DFT results

CsCl-type ITl was studied in r2SCAN+D4 (remark: without LO-TO splitting), where its highest phonon wavenumber at q = 0 (without LO–TO splitting) equals 25 cm-1. In experiments on ITl (Pm-3m), the zone-centre TO phonon is 53 cm⁻¹ (CsCl type, infrared absorption).